Simulation summary

Formula & System & Theory & Remark & Result \\
\hline
amorphous Si2N2O network & reaction Si-N + HCl → Si-Cl + H-N of one molecule with one Si-N bond, at the bond with the lowest transition state found & r2SCAN on r2SCAN+rVV10 geometries & barely checked against measurements; a learned potential made the glass; probably about 0.2 eV too low, to judge by coupled cluster on molecules; the molecule may have easier ways to react; the attacked bond doesn't fully break & activation barrier (from the molecule's lowest state beside the bond) 0.11 eV \\
hydroxylated TiO2 (anatase) (001), 4.7 terminal OH/nm^2 & reaction O-H* + TiCp2Me2 → O-Ti(C5H5)2Me* + CH4 (first ligand exchange), 1.28 nm² cell & RPBE//r2SCAN+rVV10 & r2SCAN+rVV10 missed its lab check on barriers & activation barrier (from the adsorbed state) 0.42 eV; transition-state energy (relative to the separated reactants) 0.64 eV; reverse barrier (from the adsorbed products) 1.75 eV; overall barrier (largest rise from any state to a later one, desorption included) 0.64 eV \\
α-cristobalite SiO2(101) with 4.9 single Si-OH groups per nm² & reaction O-As(OEt)2* + Sb(SiMe3)3 → O-As(OEt)(Sb(SiMe3)2)* + SiMe3(OEt) (ligand swap with a co-reactant; following O-H* + As(OEt)3 → O-As(OEt)2* + EtOH; the grafted As is bonded to one O of the surface), 1.63 nm² cell & HSE06-D3(BJ)//r2SCAN+rVV10 & not checked against measurements & activation barrier (from the adsorbed state) 1.79 eV; transition-state energy (relative to the separated reactants) 0.71 eV; reverse barrier (from the adsorbed products) 2.10 eV; overall barrier (largest rise from any state to a later one, desorption included) 1.79 eV \\
Cl/Ge(001)-(2×1) & reaction P(SiH3)3(g) + Cl* → P(SiH3)2* + SiH3Cl(g) (exchange with a surface group; the two bonds swap partners) at a surface Sn atom next to Ge, 2.56 nm² cell & RPBE//r2SCAN+rVV10 & not checked against measurements & activation barrier (from the adsorbed state) 0.82 eV; transition-state energy (relative to the separated reactants) 1.92 eV; reverse barrier (from the adsorbed products) 0.55 eV; overall barrier (largest rise from any state to a later one, desorption included) 1.92 eV \\